{"formula": "freestanding ZrO2 membrane with (110) faces and 6 cation layers, derived from the tetragonal P42/nmc polymorph", "case": "hkl in the 3.6 × 3.6 × 5.2 Å cell setting, O → 2 F substitution at a coverage of 2 per 26 Å² on each surface", "xc": "HSE06 on r²SCAN+rVV10 geometries", "remark": "not checked against measurements; it may have no barrier to the lower form; only metastable; the k-mesh can miss a band edge", "electron affinity (EA) from the bulk conduction band minimum, higher-vacuum-level face [eV]": 3.38, "EA (bulk band edge, lower-vacuum-level surface) [eV]": 3.25}
{"formula": "a free-standing (100) film of 8 cation layers cut from non-polar orthorhombic (Pbcn) Hf0.5Zr0.5O2", "case": "indexed on a 4.9 × 5.7 × 5.2 Å cell, Hf and Zr in alternate planes, bare", "xc": "one-shot HSE06 on r²SCAN+rVV10 orbitals and geometries", "remark": "not checked against measurements; the k-mesh can miss a band edge", "χ (bulk CBM, two-surface average) [eV]": 2.27}
{"formula": "a free-standing (100) film of 4 cation layers cut from polar orthorhombic (Pca21) HfO2", "case": "polar axis c, bare", "xc": "r²SCAN+rVV10", "remark": "not checked against measurements; the k-mesh can miss a band edge", "χ (bulk CBM, two-surface average) [eV]": 2.95}
{"formula": "free-standing rock-salt (Fm-3m) AlN(100) slab with 8 cation layers", "case": "uncovered surfaces", "xc": "one-shot HSE06 on r²SCAN+rVV10 orbitals and geometries", "remark": "not checked against measurements; the k-mesh can miss a band edge", "χ (bulk CBM, two-surface average) [eV]": -0.59}
{"formula": "isolated slab of 6 cation layers cut parallel to the (100) plane of β-Ga2O3 (space group C2/m)", "case": "Miller indices referred to a 12.2 × 3.0 × 5.8 Å cell, under -2% biaxial strain, clean surfaces", "xc": "one-shot HSE06 on r²SCAN+rVV10 orbitals and geometries", "remark": "not checked against measurements; the k-mesh can miss a band edge", "χ (bulk CBM, two-surface average) [eV]": 4.01}
{"formula": "free-standing α-Al2O3(11-20) slab (corundum, R-3c) with 10 cation layers", "case": "4.8 x 4.8 x 13.0 Å reference cell for hkl, uncovered surfaces", "xc": "one-shot HSE06 on r²SCAN+rVV10 orbitals and geometries", "remark": "not checked against measurements; the k-mesh can miss a band edge", "χ (bulk CBM, two-surface average) [eV]": 1.47}
{"formula": "freestanding ZnO thin film with (0001) orientation and 3 cation layers derived from the wurtzite structure (P63mc)", "case": "2×2 slab, positive and negative faces covered with OH⁻ and H⁺, respectively, at 2 per 36 Å² each", "xc": "r²SCAN+rVV10", "remark": "not checked against measurements; sensitive to the arrangement of H; the k-mesh can miss a band edge", "bulk-referenced electron affinity (positive polarization face) [eV]": 2.97, "E_ea relative to the bulk conduction-band edge (negatively polarised face) [eV]": 3.80}
{"formula": "freestanding (101)-oriented rutile TiO2 (P42/mnm) film 7 cation layers thick", "case": "uncovered surfaces", "xc": "one-shot HSE06 on r²SCAN+rVV10 orbitals and geometries", "remark": "not checked against measurements; one-shot gaps come out too wide in this compound; the k-mesh can miss a band edge", "χ (bulk CBM, two-surface average) [eV]": 3.76}
{"formula": "freestanding (100) film of cubic-phase CeO2 (fluorite, space group Fm-3m) with a thickness of 3 cation layers", "case": "uncovered surfaces", "xc": "r²SCAN+rVV10", "remark": "not checked against measurements; the k-mesh can miss a band edge", "χ (bulk CBM, two-surface average) [eV]": 5.29}